{"formula": "gaseous [TaF5]2", "xc": "PBE0-D3(BJ)", "permanent electric dipole moment [D]": 0.00, "energy of the highest occupied molecular orbital [eV]": -12.50, "computed H-L gap [eV]": 9.38, "zero-point correction [kJ/mol]": 62.7, "S°_298 [J/(mol K)]": 523, "strongest IR band position (harmonic) [1/cm]": 697}
{"formula": "H-covered Si(001)-2×1", "case": "reaction SnCl2(g) + H* → SnHCl2* (insertion in a surface bond) at a surface Si atom, 2.36 nm² cell", "xc": "HSE06-D3(BJ)//r²SCAN+rVV10 with a ωB97M-V cluster correction", "remark": "not checked against measurements", "reactant adsorption energy (negative if bound) [eV]": -0.69, "ΔE_rxn (separated reactants → product) [eV]": -0.55}
{"formula": "amorphous HfO2 with 6.7 OH/nm²", "case": "inhibitor layer of 1,3-dimethylimidazol-2-ylidene (bound by IMe + H* → C5H9N2*), 1.19 nm² of surface per supercell", "xc": "r²SCAN+rVV10", "remark": "this method missed its lab check on layers' densities and losses; one more molecule would fit; one patch of a glass that a learned potential made", "θ_sat, until sites run out or further molecules gain over 0.5 eV less than the first [molecules per nm²]": 0.8}
{"formula": "SrHg3", "sg": "#194", "case": "geometry optimized at the r²SCAN level", "xc": "HSE06 + Boltzmann transport with a constant mean free path", "remark": "the same calculation in r2SCAN missed its lab check", "nH(295 K) from the magnitude of the mean Hall coefficient [×10²² cm⁻³]": 4.25, "Hall-effect mobility at 295 K per nm of carrier mean free path [cm²/(V s)]": 1.03}
{"formula": "the reaction Ru(CH3C(CH2)C(CH2)CH2)* → Ru* + CH3C(CH2)C(CH2)CH2* on Ru/Si-terminated CsCl-type RuSi(110)", "xc": "rev-vdW-DF2", "remark": "this method missed its lab check; a much lower path may exist; DFT didn't follow the whole path", "activation energy from the adsorbed reactant [eV]": 2.87}
{"formula": "amorphous Si3N4 with 4.3 NH2 and 4.3 NH per nm², carrying the product of Mo(CO)6 → Mo(CO)5* + CO", "case": "H2 adsorbed, 1.16 nm² cell, gas at 10 Pa", "xc": "transition-state theory on optB88-vdW//r²SCAN+rVV10", "remark": "not checked against measurements; one patch of a glass that a learned potential made; the slab has a lower form", "log10 of the equilibrium fractional coverage of the molecular (non-dissociated) precursor state at 250 °C, ignoring its reactions": -7.2}
{"formula": "amorphous InGaZnO4 with 6.9 OH per nm²", "case": "surface O atom (bonded to Zn and Ga, and to Ti of the adsorbate; 0.6 Å below the adsorbate-free surface's top heavy atom) beside the adsorbed product of the step O-H* + Ti(NMe2)4 → O-Ti(NMe2)3* + HNMe2, coverage 0.86 per nm²", "xc": "HSE06 ΔSCF on r²SCAN+rVV10 geometries", "remark": "its lab check passed, but had no case like this; one small patch, and a learned potential made the glass; the surface is metastable, as it has a lower form; the product may have lower forms", "EB(O 1s) (adsorbate-free surface E_vac = 0, calibrated to one experimental line) [eV]": 534.43, "O 1s CLS relative to the substrate component [eV]": -0.11}
{"formula": "pristine W(110)", "case": "reaction Hf(NMe2)4 → Hf(NMe2)3* + NMe2* (Hf(NMe2)4 = tetrakis(dimethylamido)hafnium) at a full inhibitor layer of methoxytrimethylsilane (bound by SiMe3(OMe) → SiC4H11O* + ½ H2; 2.7 per nm²), in-plane cell area 1.48 nm², pressure of the gas 10 Pa", "xc": "transition-state theory on optB88-vdW//r²SCAN+rVV10", "remark": "not checked against measurements; the inhibitors move aside, over an unknown barrier; with estimated vibrations", "log k (base 10, k in s⁻¹) for the surface reaction from the adsorbed state at 250 °C": -13.7}
{"formula": "GaN(0001) slab with its topmost Ga atoms present as 75% Ga–NH2 and 25% Ga–NH3", "case": "band of the wag of NH2 bonded to Ga (mixed with the torsion of NH3 bonded to Ga; torsion of NH2 bonded to Ga; the 3rd highest in wavenumber of 3 such; 2 modes per cell), computational cell 1.0 nm² in area", "xc": "r²SCAN+rVV10", "remark": "the slab has an unscreened polarization field", "intensity-weighted ⟨ν̃_harm⟩ [1/cm]": 593, "vibrational wavenumber in the harmonic approximation with hydrogen exchanged for deuterium [1/cm]": 429}
{"formula": "single gas-phase pair of neutral V and Ir atoms", "case": "lowest potential curve found, separated-atom asymptote set to zero", "xc": "scalar-relativistic ωB97M-V", "remark": "not checked against measurements; lacks spin-orbit coupling, which matters here", "interatomic potential at 1.6 Å [eV]": 1.307, "interatomic potential at 1.8 Å [eV]": -2.308}
{"formula": "amorphous MoO3 surface bearing 4.1 OH groups per square nanometer, a model of the native oxide on Mo metal", "case": "reaction Ru(C6H6)(chd) → Ru(C6H6)* + chd (Ru(C6H6)(chd) = (benzene)(1,3-cyclohexadiene)ruthenium), in-plane cell area 1.46 nm², pressure of the gas 10 Pa", "xc": "transition-state theory on rev-vdW-DF2//r²SCAN+rVV10", "remark": "this method missed its lab check on sticking probabilities; a lower path may exist; an upper limit; from a constrained structure, not a true saddle; one patch of a glass that a learned potential made; with estimated vibrations", "log10 of the net turnover frequency in s⁻¹ at 150 °C, neglecting competing reactions": -7.1, "log10 of the net turnover frequency in s⁻¹ at 250 °C, neglecting competing reactions": -5.1, "log10 of the net turnover frequency in s⁻¹ at 350 °C, neglecting competing reactions": -4.6, "log10 of the net turnover frequency in s⁻¹ at 450 °C, neglecting competing reactions": -4.2}
{"formula": "rutile-type TiO2", "case": "(110) film clamped to the lattice of SnO2, space group Ima2, the ideal rutile cell's axes a ≤ b, single domain at 0 K and fixed strain", "xc": "r²SCAN+rVV10 with PBEsol's Born charges and ε∞", "remark": "this method missed its lab check; the cell is polar, so this may be a frozen ferroelectric's response; undoped rutile TiO2 comes out much too soft", "orientationally averaged static dielectric constant": 83.9, "total (electronic + ionic) out-of-plane dielectric constant": 43.8, "static relative permittivity along the a axis": 81.6, "static dielectric constant along b": 81.6, "static permittivity parallel to the c axis": 88.5}
{"formula": "an O vacancy with 2 N in place of 2 O beside it near the interface of amorphous HfO2 on amorphous InGa3Zn2O8", "case": "0.2 Å into the amorphous HfO2 from interface 1", "xc": "TASK", "remark": "one site in one model; a metastable level in HSE06; the same calculation in HSE06 missed its lab check", "Et − Ev (+1/0), a-InGa3Zn2O8 [eV]": 1.02}
{"formula": "aqueous half-reaction [RuF5(H2O)]⁻ + e⁻ ⇌ [RuF5(H2O)]²⁻", "xc": "ωB97M-V/SMD//B3LYP-D4 with no outer waters and a literature proton hydration energy", "remark": "this method missed its lab check; the method's mean absolute error on like measurements is 0.49 V", "standard potential E° vs. SHE [V]": 0.40}
{"formula": "a-In-Zn-O (cation ratio In:Zn = 5:1)", "case": "In atom (bonded to 5 O; to 6 O without the defect; 2.61 Å from the defect) at an O vacancy (charge 0; the missing O was bonded to 3 In and 1 Zn; nearest metals In at 1.8 Å, Zn at 2.4 Å, In at 2.6 Å, In at 2.7 Å and In at 3.0 Å)", "xc": "LAK on r²SCAN geometries", "remark": "such values missed their lab check, which had only other elements; a learned potential made the glass; it may ionize in a larger cell", "¹¹⁵In NQCC (C_Q) [MHz]": 142}
{"formula": "amorphous oxide with a metal composition of In:Ga:Zn = 3:2:1", "case": "H on metal at an O vacancy holding two H (charge 0)", "xc": "HSE06 on r²SCAN geometries", "remark": "such values missed their lab check, which had only other elements; a learned potential made the glass", "avg. absolute ²H QCC (C_Q, 4 sites) [MHz]": 0.066, "²H nuclear quadrupole coupling constant C_Q (absolute value, minimum over 4 sites) [MHz]": 0.057, "²H C_Q magnitude (max. of 4 sites) [MHz]": 0.080, "²H NQCC (C_Q) magnitude scatter (1σ, N = 4 sites) [MHz]": 0.010}